Simulation summary

According to PBEsol, Ge2Si [Imma] (strained +1.5% in shear between [001] and [100]) has a hole mass (harmonic mean over directions) of 0.113 m_e, an energy relative to the unstrained cell of 1.012 meV/atom and a shear stress of 0.992 GPa.
At the PBEsol level, GaAlP2 [R3m] shows a hole mass (harmonic mean over directions) of 0.262 m_e, a shear modulus (Hill average) of 49.10 GPa, a Young's modulus (Hill average) of 123.7 GPa, an elastic constant C11 of 160.6 GPa and an elastic constant C12 of 53.46 GPa.
At the r2SCAN+rVV10 level, In2Ga2SeTe3 [Fmm2] (biaxial ε_∥ = +3%, (100) plane) shows a hole mass (harmonic mean over directions) of 0.426 m_e.
According to PBEsol, Mg2AsI [R3m] (remark: doubtful) has a hole mass (harmonic mean over directions) of 0.313 m_e.